DFT results

capture of a free electron by vapor-phase SeCl(NCO) with dissociation to SeCl⁻ + NCO / r2SCAN-D4//ωB97X-D3(BJ) (remark: not checked against measurements) / thermochemical threshold energy at 0 K: 0.07 eV
the gas-phase dissociative ionization e⁻ + AlCl3(PH3) → AlCl2(PH3)⁺ + Cl + 2 e⁻ / PBE0-D3(BJ)//ωB97X-D3(BJ) (remark: not checked against measurements) / thermochemical threshold energy at 0 K: 11.42 eV